When the aqueous cleavage of the Si-O bond of Si(CH2SiH3)(OH)2-OSiH3 (a cluster model of a low-k film or a silane's monolayer) by water (helped by H3PO4) (3 further explicit waters, etchant at 1 mol/L, associative path) is calculated with LC-ωPBE-D3(BJ)/SMD//B3LYP-D4 (remark: this method missed its lab check), the ΔG‡ at 25 °C (maximum rise in G from the reactants or any prior minimum) is 92.8 kJ mol⁻¹ and the decadic logarithm of the Eyring–Polanyi rate per bond in s⁻¹ at 25 °C with etchant at 1 mol dm⁻³ is -3.5.